We ran r2SCAN with semicore states on an O atom (bonded to 2 Ga and 1 Zn at 1.82 to 1.94 Å) (the higher in coupling of 2 such) in low-density amorphous InGaZnO4 (4.75 g/cm³) (defect-free, quenched sample 6) (remark: such values missed their lab check; a learned potential made the glass) and found that its C_Q(¹⁷O) is 6.02 MHz.